[LDA] ordered Rb₀.₅K₀.₅Sr₃ in P6̄m2, #187: formation energy = 0.11 eV/atom
[PBEsol] SnPbSe₂ in R3̄m, #166, (112̄0) surface plane, film thickness 6.4 Å: work function = 4.18 eV
[LDA] BaCuP in P63/mmc, (11-20) surface, 8.2 Å film: calculated smallest direct gap = 0.256 eV
[PBE+D3(BJ)] Mo₂WNbS₈ in P6̄m2, #187, Sc_Mo, on 1 of 8 sublattice sites (remark: doubtful): density of states within about 0.4 eV of the Fermi level = 0.324 states/eV per atom
[MS2] AlGaInP₃ in P3m1, #156, (112̄0) surface plane, film thickness 7.9 Å: ionization energy = 5.70 eV
[PBE] Ga4As3Sb in R3m, Sn substituting for Ga (site 2 of 4), 6.25% Sn: lattice constant a = 4.194 Å, lattice constant c = 40.82 Å, mean distance from the doped site to its 4 nearest neighbours = 2.744 Å, change in volume per atom = 2.409 %
[PBE] zinc-blende Si₀.₅Sn₀.₅, (110) surface plane, H-terminated 4.3 Å slab: ionization energy = 5.01 eV
[PBE] MgZnSe2 in P63mc, (10-10) surface, 7.2 Å film: electron affinity = 4.26 eV
[r²SCAN] InScAl2O6 in P21/c, (001) surface, 10.3 Å film: electron affinity = 4.61 eV
[PET-OMAD-S+D3(BJ) (machine-learned potential)] AlInGa10Te10Se2, sheet: energy of mixing from InGa5Te5Se and AlGa5Te5Se as such sheets = 0.028 meV/atom
[PBEsol] In2AlBP4 in Cm: mean distance from In to its 4 nearest neighbours = 2.502 Å
[LDA] AuSn4 in C2/c: density of states within about 0.4 eV of the Fermi level = 0.412 states/eV per atom
[PBE] MnP-type PtSi, (100) surface plane, film thickness 8.4 Å: work function = 4.90 eV; vs measured: PtSi (Pnma): work function = 5.4 eV (300 K)
[PBEsol] pyrite-type PtP2 in Pa-3, (001) surface, 8.5 Å film: mean distance to the nearest neighbour = 2.236 Å, distance between the film's outermost nuclei = 6.754 Å, shortest distance between two atoms = 2.184 Å
[PBEsol] FeSb in P63/mmc, (10-10) surface, 10.3 Å film: mean distance to the nearest neighbour = 2.512 Å, distance between the film's outermost nuclei = 8.981 Å, shortest distance between two atoms = 2.437 Å
[PBEsol] NbTa₂N₃, (10-10) film, film thickness ~14 Å, plane indexed on the ordered lattice, P replacing the outermost N atoms: mean distance to the nearest neighbour = 2.130 Å, height between the outermost atoms = 14.06 Å, distance from a replaced site to the nearest atom of the rest of the film = 2.529 Å